Calculated properties

crystal, symmetry, case, functional, result
Ni2Al3, P-3m1, "Cr migration by the vacancy mechanism, on Al's site, paired with a vacancy of Al", r²SCAN, "Bader charge of Cr in the lowest-energy configuration 0.69 e; μ(Cr) in the lowest-energy state 3.33 μ_B; defect-induced volume change upon relaxation, lowest-energy state -2.1 Å^3; shortest Cr-Ni distance in the lowest-energy state 2.44 Å; shortest Cr-Al distance in the lowest-energy state 2.75 Å"
cobalt disilicide, "Fm-3m, no. 225", "vacancy-assisted Cr migration, substituting for Co, as a complex with a vacant Co site", r²SCAN, "Bader charge of Cr in the lowest-energy configuration 0.57 e; μ(Cr) in the lowest-energy state 1.64 μ_B; defect-induced volume change upon relaxation, lowest-energy state -0.4 Å^3; shortest Cr-Si distance in the lowest-energy state 2.39 Å; shortest Cr-Co distance in the lowest-energy state 2.59 Å"
Ti2CN, I41/amd, "Cr migration by the vacancy mechanism, an ordered alloy, on Ti's site, paired with a vacancy of Ti", r²SCAN, "Bader charge of Cr in the lowest-energy configuration 1.46 e; μ(Cr) in the lowest-energy state 2.21 μ_B; defect-induced volume change upon relaxation, lowest-energy state -3.4 Å^3; shortest Cr-N distance in the lowest-energy state 2.04 Å; shortest Cr-C distance in the lowest-energy state 2.10 Å"
tantalum nitride, "P-62m, no. 189", Cr hopping between interstitial positions, r²SCAN, q_Bader(Cr) at the transition state 0.14 e; local magnetic moment on Cr in the transition state 0.11 μ_B; relaxation volume at the saddle point 14.3 Å^3; minimum Cr-N distance at the transition state 1.86 Å; minimum Cr-Ta distance at the transition state 2.04 Å